First-principles data

* ordered Hg$_{0.5}$Cd$_{0.5}$S [I-42d, tetragonal]: r²SCAN+rVV10 vibrational free energy at 50 K 28 meV/atom, vibrational free energy at 100 K 20 meV/atom, vibrational free energy at 200 K -6 meV/atom, vibrational free energy at 298 K -43 meV/atom, vibrational free energy at 600 K -199 meV/atom, vibrational free energy at 1000 K -465 meV/atom
* SbSiSe$_3$ [R-3, rhombohedral]: r²SCAN+rVV10 vibrational free energy at 50 K 30 meV/atom, vibrational free energy at 100 K 25 meV/atom, vibrational free energy at 200 K 1 meV/atom, vibrational free energy at 298 K -32 meV/atom, vibrational free energy at 600 K -179 meV/atom, vibrational free energy at 1000 K -432 meV/atom
* lanthanum hypophosphite [P-1, triclinic]: DFT (r2SCAN) vibrational free energy at 50 K 148 meV/atom, vibrational free energy at 100 K 146 meV/atom, vibrational free energy at 200 K 138 meV/atom, vibrational free energy at 298 K 124 meV/atom, vibrational free energy at 600 K 58 meV/atom, vibrational free energy at 1000 K -74 meV/atom
* BiScO$_4$ [Cmmm, orthorhombic]: DFT (r2SCAN) vibrational free energy at 50 K 64 meV/atom, vibrational free energy at 100 K 63 meV/atom, vibrational free energy at 200 K 54 meV/atom, vibrational free energy at 298 K 37 meV/atom, vibrational free energy at 600 K -50 meV/atom, vibrational free energy at 1000 K -221 meV/atom
* Na$_2$PbI$_4$ [Cmmm, orthorhombic]: r²SCAN+rVV10 vibrational free energy at 50 K 13 meV/atom, vibrational free energy at 100 K 3 meV/atom, vibrational free energy at 200 K -33 meV/atom, vibrational free energy at 298 K -80 meV/atom, vibrational free energy at 600 K -271 meV/atom, vibrational free energy at 1000 K -584 meV/atom
* (H$_3$O)CdCl$_3$ [Pnma, orthorhombic]: r²SCAN+rVV10 vibrational free energy at 50 K 131 meV/atom, vibrational free energy at 100 K 128 meV/atom, vibrational free energy at 200 K 112 meV/atom, vibrational free energy at 298 K 90 meV/atom, vibrational free energy at 600 K -12 meV/atom, vibrational free energy at 1000 K -194 meV/atom
* scheelite-type zirconium germanate: DFT (r2SCAN) vibrational free energy at 50 K 77 meV/atom, vibrational free energy at 100 K 76 meV/atom, vibrational free energy at 200 K 70 meV/atom, vibrational free energy at 298 K 57 meV/atom, vibrational free energy at 600 K -17 meV/atom, vibrational free energy at 1000 K -169 meV/atom
* HgCdSeS [R3m]: r²SCAN+rVV10 vibrational free energy at 50 K 23 meV/atom, vibrational free energy at 100 K 14 meV/atom, vibrational free energy at 200 K -15 meV/atom, vibrational free energy at 298 K -56 meV/atom, vibrational free energy at 600 K -224 meV/atom, vibrational free energy at 1000 K -507 meV/atom
* NaTl$_3$Cu$_4$Te$_2$O$_{12}$ [C2/m, monoclinic]: DFT (r2SCAN) vibrational free energy at 50 K 56 meV/atom, vibrational free energy at 100 K 52 meV/atom, vibrational free energy at 200 K 37 meV/atom, vibrational free energy at 298 K 14 meV/atom, vibrational free energy at 600 K -95 meV/atom, vibrational free energy at 1000 K -295 meV/atom
* indium monosulfide [P6$_3$/mmc, hexagonal]: r²SCAN+rVV10 vibrational free energy at 50 K 33 meV/atom, vibrational free energy at 100 K 28 meV/atom, vibrational free energy at 200 K 8 meV/atom, vibrational free energy at 298 K -23 meV/atom, vibrational free energy at 600 K -160 meV/atom, vibrational free energy at 1000 K -400 meV/atom
* CsRbTeSe [P3m1, trigonal]: r²SCAN+rVV10 vibrational free energy at 50 K 11 meV/atom, vibrational free energy at 100 K 0.0 meV/atom, vibrational free energy at 200 K -39 meV/atom, vibrational free energy at 298 K -90 meV/atom, vibrational free energy at 600 K -290 meV/atom, vibrational free energy at 1000 K -616 meV/atom
* MgHgCd$_2$Se$_4$ [I-42m, tetragonal]: r²SCAN+rVV10 vibrational free energy at 50 K 23 meV/atom, vibrational free energy at 100 K 16 meV/atom, vibrational free energy at 200 K -11 meV/atom, vibrational free energy at 298 K -50 meV/atom, vibrational free energy at 600 K -211 meV/atom, vibrational free energy at 1000 K -485 meV/atom
* ordered Ga$_{0.75}$Al$_{0.25}$N [P-43m, cubic]: DFT (r2SCAN) vibrational free energy at 50 K 83 meV/atom, vibrational free energy at 100 K 83 meV/atom, vibrational free energy at 200 K 77 meV/atom, vibrational free energy at 298 K 65 meV/atom, vibrational free energy at 600 K -3 meV/atom, vibrational free energy at 1000 K -147 meV/atom
* KGe$_2$V$_3$O$_9$ [P6$_3$/mmc, hexagonal]: r²SCAN+U vibrational free energy at 50 K 71 meV/atom, vibrational free energy at 100 K 70 meV/atom, vibrational free energy at 200 K 61 meV/atom, vibrational free energy at 298 K 45 meV/atom, vibrational free energy at 600 K -38 meV/atom, vibrational free energy at 1000 K -203 meV/atom
* ZnCl2 [Pna21]: r²SCAN+rVV10 vibrational free energy at 50 K 31 meV/atom, vibrational free energy at 100 K 26 meV/atom, vibrational free energy at 200 K 4 meV/atom, vibrational free energy at 298 K -29 meV/atom, vibrational free energy at 600 K -171 meV/atom, vibrational free energy at 1000 K -419 meV/atom
* MgSnAsP [Cc, monoclinic]: r²SCAN+rVV10 vibrational free energy at 50 K 37 meV/atom, vibrational free energy at 100 K 34 meV/atom, vibrational free energy at 200 K 16 meV/atom, vibrational free energy at 298 K -11 meV/atom, vibrational free energy at 600 K -137 meV/atom, vibrational free energy at 1000 K -363 meV/atom